formula  symmetry  system  functional  remark  electron effective mass [m_e]
In2Ga2P2AsSb  P-4  2 + 2 superlattice  r2SCAN  -  0.05
Cd3Hg3S4Se2  P1  1 + 1 superlattice  TASK  -  0.10
Rb4CuAgP2  C2/m  1:1 superlattice  r2SCAN  -  0.47
SrLiCuO2  Imma  1 + 1 superlattice  vdW-DF-C09  -  0.84
LaScAl2O6  P4/mmm  2:2 superlattice  PBEsol  -  0.86
RbAlP  C2/m  -  MS1  -  0.49
LiCuAl2Se2S2  P-4  2:2 superlattice  r2SCAN  -  0.52
LiNaTaNbSe6  Cm  1:1 superlattice  r2SCAN  -  0.78
BaLiCuO2  P-4m2  2:2 superlattice  r2SCAN  -  0.49
NaAgCd2In2S6  Pc  2:2 superlattice  r2SCAN  -  0.19
LiScS2  P3m1  -  AM05  -  0.68
MgHgCd2Se4  I-4  1:1 superlattice  MGGAC  -  0.17
Ca2CdZnS4  Pmm2  -  PBEsol  -  0.25
SnSeS  I212121  1 + 1 superlattice  mBJ  -  0.52
CaMg2S3  P-3m1  -  TASK  -  0.49
Sc2AlGaN4  Pm  3 + 3 superlattice  r2SCAN  -  0.35
HfGeO4  I41/amd  -  HSE06  -  0.47
Cs2CAs2  C2/m  -  PBEsol  doubtful  0.84
ZrTiCl4Br4  P-1  2:2 superlattice  r2SCAN+D3(BJ)  doubtful  9.16
Li2Au2SeS  C2/m  2:2 superlattice  TM  -  0.43
CdHgC2N4  P-3m1  3 + 3 superlattice  HSE06  -  0.98
AlGaN2  P3m1  1 + 1 superlattice  AK13  -  0.29
AgGa3AsPSe2  Pmm2  1:1 superlattice  HLE16  -  0.13
Ga4P2SbAs  Pm  2:2 superlattice  AM05  doubtful: the gap is so narrow that the bands may be inverted  0.06
Mg2SeS  Pmc21  1:1 superlattice  GLLB-SC  -  0.27
Be4CoAl  F-43m  -  mBJ  -  4.00
YLuH2ClI3  P3m1  1:1 superlattice  rVV10  doubtful  0.98
Rb2SrCaAs2  P-4m2  -  HSE06  -  0.23
Sr2Ag2Bi2Se3S3  P-1  2:2 superlattice  PBEsol  -  0.29
MgSnPAs  Cc  -  PBEsol  -  0.09
CsLuTe2  R-3m  -  PBEsol  -  0.39
BiSbO4  I41/a  -  WC  -  0.66